Simulation summary

Compound  Case  Method  Remark  Result
β-Si3N4(0001) terminated with 6.0 Cl/nm² and 6.0 NH/nm²  reaction N-H* + RuCp2 → N-Ru(C5H5)* + CpH (RuCp2 = bis(cyclopentadienyl)ruthenium), 1.50 nm² cell, gas at 10 Pa  transition-state theory on r2SCAN+rVV10  this method missed its lab check on sticking probabilities; a higher saddle may lie on the way  log10(r_net / s⁻¹) per site at 150 °C, competing reactions neglected -51.6; log10(r_net / s⁻¹) per site at 250 °C, competing reactions neglected -41.7; log10(r_net / s⁻¹) per site at 350 °C, competing reactions neglected -34.9; log10(r_net / s⁻¹) per site at 450 °C, competing reactions neglected -30.0
disordered RuO2 adlayer on Ru(0001) with surface OH coverage of 3.8 per nm² (model of native RuOx on Ru)  reaction C3H9Si* + H2O → C3H10OSi + H* at a full inhibitor layer of (dimethylamino)trimethylsilane (bound by SiMe3(NMe2) + H* → SiC3H9* + C2H7N; 2.5 per nm²), 1.57 nm² cell  r2SCAN+rVV10  this method missed its lab check on layers' densities and losses; one patch of a glass that a learned potential made  reaction energy from the separated reactants to the adsorbed products -0.17 eV; reaction energy between isolated reactants and isolated products 0.67 eV; ΔE_des (gaseous product) 0.84 eV
amorphous HfO2 with 6.7 OH per nm²  reaction HfCl4 → HfCl3* + Cl* at a full inhibitor layer of imidazole (bound by imidazole + OH* → C3H3N2* + H2O; 3.3 per nm²), 1.19 nm² cell, gas at 10 Pa  transition-state theory on rev-vdW-DF2//r2SCAN+rVV10  not checked against measurements; from a constrained structure, not a true saddle; one patch of a glass that a learned potential made; with estimated vibrations  log10[k(250 °C)/s⁻¹] for the adsorbed precursor state reacting 4.2
amorphous SiO2 with 4.1 OH per nm²  reaction O-H* + Ru(EtCp)2 → O-Ru(EtCp)* + EtCpH (Ru(EtCp)2 = bis(ethylcyclopentadienyl)ruthenium) at a full inhibitor layer of acetylacetone (enol) (bound by Hacac → C5H7O2* + H*; 0.7 per nm²), 1.45 nm² cell, gas at 10 Pa  transition-state theory on ωB97M-V//r2SCAN+rVV10  not checked against measurements; one patch of a glass that a learned potential made; the slab has a lower form; with estimated vibrations  base-10 logarithm of the product desorption rate constant in s⁻¹ at 250 °C 2.4; log10 of the reaction probability per surface collision at 250 °C -19.3
clean TiN (100) facet  reaction MoO2Cl2 → MoO2Cl* + Cl* at a full inhibitor layer of p-toluidine (bound by toluidine → C7H8N* + ½ H2; 5.6 per nm²), 1.78 nm² cell, gas at 10 Pa  transition-state theory on rev-vdW-DF2//r2SCAN+rVV10  not checked against measurements; from a constrained structure, not a true saddle; the inhibitors move aside, over an unknown barrier; with estimated vibrations  Arrhenius activation energy for reaction from the adsorbed state (400 °C) 4.27 eV; log10[k(400 °C)/s⁻¹] for the adsorbed precursor state reacting -21.4; log10 of the reaction probability per surface collision at 400 °C -35.7
clean (111) surface of copper  reaction AlHMe2 → AlMe2* + H* (AlHMe2 = hydridodimethylaluminium) at a full inhibitor layer of aniline (bound by aniline → C6H6N* + ½ H2; 5.4 per nm²), 1.48 nm² cell  optB88-vdW//r2SCAN+rVV10  not checked against measurements; a lower path may exist; an inhibitor lifts off the surface, over an unknown barrier; includes a rearrangement of the surface; the inhibitors move aside, over an unknown barrier; the top may be a constrained point on the way into the layer  ETS − E(separated reactants) 0.08 eV
clean (110) surface of molybdenum  reaction Mo(CO)6 → Mo(CO)5* + CO* at a full inhibitor layer of iodoethane (bound by EtI → C2H5* + I*; 2.6 per nm²), less one molecule per cell,, 1.54 nm² cell  rev-vdW-DF2//r2SCAN+rVV10  not checked against measurements; other bonds change too; the inhibitors move aside, over an unknown barrier  reaction energy from the separated reactants to the adsorbed products -3.40 eV
bare Ru(10-10)  reaction [C6H5N]H* + Ru(EtCp)2 → [C6H5N]Ru(EtCp)* + EtCpH (Ru(EtCp)2 = bis(ethylcyclopentadienyl)ruthenium) at a full inhibitor layer of aniline (bound by aniline → C6H6N* + ½ H2; 3.3 per nm²), 0.92 nm² cell  rev-vdW-DF2//r2SCAN+rVV10  not checked against measurements; a spectator ligand has slipped on or left its metal; an unconfirmed saddle; its electronic state is in doubt; r2SCAN+rVV10's magnetism here may be an artefact  ETS − E(separated reactants) 2.44 eV
clean (110) surface of tungsten  H2O adsorbed on a full inhibitor layer of aniline (bound by aniline → C6H6N* + ½ H2; 2.7 per nm²), 1.48 nm² cell  r2SCAN+rVV10  -  minimum interatomic distance between H of the adsorbed molecule and W of the substrate surface 2.83 angstrom; Bader charge of the adsorbate -0.08 e
wurtzite CoO(0001) with 5.7 bridging OH per nm² (a model of native cobalt oxide)  reaction Ru(tmm)(CO)3 → Ru(tmm)(CO)2* + CO (Ru(tmm)(CO)3 = tricarbonyl(trimethylenemethane)ruthenium) at a full inhibitor layer of butanethiol (bound by BuSH + OH* → C4H9S* + H2O; 5.7 per nm²), less one molecule per cell,, 1.40 nm² cell  r2SCAN+rVV10  -  TS bond length of the reacting Ru–O pair 2.47 angstrom; TS bond length of the reacting Ru–C pair 2.76 angstrom